Simulation summary

Calculations on LaNiSi [I41md] (r2SCAN structure) with r2SCAN with spin–orbit coupling + Boltzmann transport with a constant mean free path (remark: not checked against measurements) yield an orbital magnetoresistance with the field perpendicular to the current (three-axis average, field × mean free path = 100 T nm) of 1.2 %, an orbital magnetoresistance with the field perpendicular to the current (three-axis average, field × mean free path = 1000 T nm) of 34 %, an ordinary (orbital) longitudinal magnetoresistance averaged over three axes at a field–mean-free-path product of 100 T nm of 0.40 % and an ordinary (orbital) longitudinal magnetoresistance averaged over three axes at a field–mean-free-path product of 1000 T nm of 8.6 %.

With HSE06 + Boltzmann transport with a constant mean free path, we obtain for tetragonal CoIn3 [P42/mnm] (r2SCAN structure) (remark: not checked against measurements) an orbital magnetoresistance with the field perpendicular to the current (three-axis average, field × mean free path = 100 T nm) of 2.8 %, an orbital magnetoresistance with the field perpendicular to the current (three-axis average, field × mean free path = 1000 T nm) of 85 %, an ordinary (orbital) longitudinal magnetoresistance averaged over three axes at a field–mean-free-path product of 100 T nm of 2.1 % and an ordinary (orbital) longitudinal magnetoresistance averaged over three axes at a field–mean-free-path product of 1000 T nm of 44 %.

With r2SCAN with spin–orbit coupling + Boltzmann transport with a constant mean free path, we obtain for rhombohedral Lu2Zn17 [R-3m] (r2SCAN structure) (remark: not checked against measurements) an orbital magnetoresistance with the field perpendicular to the current (three-axis average, field × mean free path = 100 T nm) of 4.6 %, an orbital magnetoresistance with the field perpendicular to the current (three-axis average, field × mean free path = 1000 T nm) of 95 %, an ordinary (orbital) longitudinal magnetoresistance averaged over three axes at a field–mean-free-path product of 100 T nm of 2.5 % and an ordinary (orbital) longitudinal magnetoresistance averaged over three axes at a field–mean-free-path product of 1000 T nm of 33 %.

With HSE06 + Boltzmann transport with a constant mean free path, we obtain for hexagonal Ba5Ga5Sn [P-6m2] (r2SCAN structure) (remark: not checked against measurements) an orbital magnetoresistance with the field perpendicular to the current (three-axis average, field × mean free path = 100 T nm) of 1.6 %, an orbital magnetoresistance with the field perpendicular to the current (three-axis average, field × mean free path = 1000 T nm) of 43 %, an ordinary (orbital) longitudinal magnetoresistance averaged over three axes at a field–mean-free-path product of 100 T nm of 0.59 % and an ordinary (orbital) longitudinal magnetoresistance averaged over three axes at a field–mean-free-path product of 1000 T nm of 9.8 %.

Calculations on tetragonal Hf3Si2 [P4/mbm] (r2SCAN structure) with LAK + Boltzmann transport with a constant mean free path (remark: not checked against measurements) yield an orbital magnetoresistance with the field perpendicular to the current (three-axis average, field × mean free path = 100 T nm) of 0.85 %, an orbital magnetoresistance with the field perpendicular to the current (three-axis average, field × mean free path = 1000 T nm) of 29 %, an ordinary (orbital) longitudinal magnetoresistance averaged over three axes at a field–mean-free-path product of 100 T nm of 0.56 % and an ordinary (orbital) longitudinal magnetoresistance averaged over three axes at a field–mean-free-path product of 1000 T nm of 10 %.

With r2SCAN with spin–orbit coupling + Boltzmann transport with a constant mean free path, we obtain for TaPtTe5 [Cmcm] (r2SCAN structure, axes a < b < c) (remark: not checked against measurements; without dispersion, so weakly bound layers or chains may lie too far apart) an orbital magnetoresistance with the field perpendicular to the current (three-axis average, field × mean free path = 100 T nm) of 2.6 %, an orbital magnetoresistance with the field perpendicular to the current (three-axis average, field × mean free path = 1000 T nm) of 81 %, an ordinary (orbital) longitudinal magnetoresistance averaged over three axes at a field–mean-free-path product of 100 T nm of 0.98 % and an ordinary (orbital) longitudinal magnetoresistance averaged over three axes at a field–mean-free-path product of 1000 T nm of 11 %.

With PBEsol + Boltzmann transport with a constant mean free path, we obtain for hexagonal CaCuP [P63/mmc] (r2SCAN structure) (remark: not checked against measurements; it has a gap, or nearly one, in some functional, so may be no metal) an orbital magnetoresistance with the field perpendicular to the current (three-axis average, field × mean free path = 100 T nm) of 2.1 %, an orbital magnetoresistance with the field perpendicular to the current (three-axis average, field × mean free path = 1000 T nm) of 140 %, an ordinary (orbital) longitudinal magnetoresistance averaged over three axes at a field–mean-free-path product of 100 T nm of 0.11 % and an ordinary (orbital) longitudinal magnetoresistance averaged over three axes at a field–mean-free-path product of 1000 T nm of 2.4 %.

Calculations on Ag3BO3 [R32] (r2SCAN structure) with LAK + Boltzmann transport with a constant mean free path (remark: not checked against measurements; its Fermi surface is small, so slight doping could change this greatly; the lattice has imaginary phonons at 295 K in one or more functionals) yield an orbital magnetoresistance with the field perpendicular to the current (three-axis average, field × mean free path = 100 T nm) of 0.67 %, an orbital magnetoresistance with the field perpendicular to the current (three-axis average, field × mean free path = 1000 T nm) of 41 %, an ordinary (orbital) longitudinal magnetoresistance averaged over three axes at a field–mean-free-path product of 100 T nm of 0.11 % and an ordinary (orbital) longitudinal magnetoresistance averaged over three axes at a field–mean-free-path product of 1000 T nm of 4.9 %.

Calculations on tetragonal BaPtGe3 [I4mm] (r2SCAN structure) with LAK + Boltzmann transport with a constant mean free path (remark: not checked against measurements) yield an orbital magnetoresistance with the field perpendicular to the current (three-axis average, field × mean free path = 100 T nm) of 1.4 %, an orbital magnetoresistance with the field perpendicular to the current (three-axis average, field × mean free path = 1000 T nm) of 38 %, an ordinary (orbital) longitudinal magnetoresistance averaged over three axes at a field–mean-free-path product of 100 T nm of 0.66 % and an ordinary (orbital) longitudinal magnetoresistance averaged over three axes at a field–mean-free-path product of 1000 T nm of 13 %.

With PBEsol + Boltzmann transport with a constant mean free path, we obtain for cubic Ni2CuSb [Fm-3m] (r2SCAN structure) (remark: not checked against measurements; the lattice has imaginary phonons at 295 K in one or more functionals) an orbital magnetoresistance with the field perpendicular to the current (three-axis average, field × mean free path = 100 T nm) of 0.39 %, an orbital magnetoresistance with the field perpendicular to the current (three-axis average, field × mean free path = 1000 T nm) of 14 %, an ordinary (orbital) longitudinal magnetoresistance averaged over three axes at a field–mean-free-path product of 100 T nm of 0.20 % and an ordinary (orbital) longitudinal magnetoresistance averaged over three axes at a field–mean-free-path product of 1000 T nm of 7.4 %.

Calculations on hexagonal YRh3Si2 [P6/mmm] (r2SCAN structure) with LAK + Boltzmann transport with a constant mean free path (remark: not checked against measurements) yield an orbital magnetoresistance with the field perpendicular to the current (three-axis average, field × mean free path = 100 T nm) of 1.8 %, an orbital magnetoresistance with the field perpendicular to the current (three-axis average, field × mean free path = 1000 T nm) of 31 %, an ordinary (orbital) longitudinal magnetoresistance averaged over three axes at a field–mean-free-path product of 100 T nm of 0.68 % and an ordinary (orbital) longitudinal magnetoresistance averaged over three axes at a field–mean-free-path product of 1000 T nm of 12 %.

With r2SCAN with spin–orbit coupling + Boltzmann transport with a constant mean free path, we obtain for tetragonal LuPt2Si2 [I4/mmm] (r2SCAN structure) (remark: not checked against measurements) an orbital magnetoresistance with the field perpendicular to the current (three-axis average, field × mean free path = 100 T nm) of 0.67 %, an orbital magnetoresistance with the field perpendicular to the current (three-axis average, field × mean free path = 1000 T nm) of 30 %, an ordinary (orbital) longitudinal magnetoresistance averaged over three axes at a field–mean-free-path product of 100 T nm of 0.23 % and an ordinary (orbital) longitudinal magnetoresistance averaged over three axes at a field–mean-free-path product of 1000 T nm of 9.6 %.

With r2SCAN + Boltzmann transport with a constant mean free path, we obtain for CaHg2 [P6/mmm] (r2SCAN structure) (remark: not checked against measurements) an orbital magnetoresistance with the field perpendicular to the current (three-axis average, field × mean free path = 100 T nm) of 1.7 %, an orbital magnetoresistance with the field perpendicular to the current (three-axis average, field × mean free path = 1000 T nm) of 34 %, an ordinary (orbital) longitudinal magnetoresistance averaged over three axes at a field–mean-free-path product of 100 T nm of 0.65 % and an ordinary (orbital) longitudinal magnetoresistance averaged over three axes at a field–mean-free-path product of 1000 T nm of 11 %.

Calculations on orthorhombic RuB2 (r2SCAN structure, axes a < c < b) with r2SCAN + Boltzmann transport with a constant mean free path (remark: not checked against measurements) yield an orbital magnetoresistance with the field perpendicular to the current (three-axis average, field × mean free path = 100 T nm) of 0.54 %, an orbital magnetoresistance with the field perpendicular to the current (three-axis average, field × mean free path = 1000 T nm) of 24 %, an ordinary (orbital) longitudinal magnetoresistance averaged over three axes at a field–mean-free-path product of 100 T nm of 0.14 % and an ordinary (orbital) longitudinal magnetoresistance averaged over three axes at a field–mean-free-path product of 1000 T nm of 4.3 %.

Calculations on orthorhombic Ca2Cu [Pnma] (r2SCAN structure, axes b < a < c) with HSE06 + Boltzmann transport with a constant mean free path (remark: not checked against measurements; without dispersion, so weakly bound layers or chains may lie too far apart) yield an orbital magnetoresistance with the field perpendicular to the current (three-axis average, field × mean free path = 100 T nm) of 4.9 %, an orbital magnetoresistance with the field perpendicular to the current (three-axis average, field × mean free path = 1000 T nm) of 97 %, an ordinary (orbital) longitudinal magnetoresistance averaged over three axes at a field–mean-free-path product of 100 T nm of 2.1 % and an ordinary (orbital) longitudinal magnetoresistance averaged over three axes at a field–mean-free-path product of 1000 T nm of 32 %.

Calculations on tetragonal Ni8Bi8SI [P4] (r2SCAN structure) with HSE06 + Boltzmann transport with a constant mean free path (remark: not checked against measurements) yield an orbital magnetoresistance with the field perpendicular to the current (three-axis average, field × mean free path = 100 T nm) of 2.5 %, an orbital magnetoresistance with the field perpendicular to the current (three-axis average, field × mean free path = 1000 T nm) of 73 %, an ordinary (orbital) longitudinal magnetoresistance averaged over three axes at a field–mean-free-path product of 100 T nm of 0.91 % and an ordinary (orbital) longitudinal magnetoresistance averaged over three axes at a field–mean-free-path product of 1000 T nm of 18 %.